First-principles data

r2SCAN+rVV10 gives caesium tetrachloromercurate [Pnma, No. 62] a formation energy of -1.73 eV per atom. r2SCAN+rVV10 gives RbTl₃Br₆ [P2₁/c, No. 14] a formation energy of -1.01 eV per atom. r²SCAN gives V₄Mo₂Cr₃ [P3̄m1, No. 164] a formation energy of -0.01 eV per atom. r²SCAN predicts that Sc₈O₂N [P3̄m1, No. 164] has a formation energy of -1.48 eV per atom.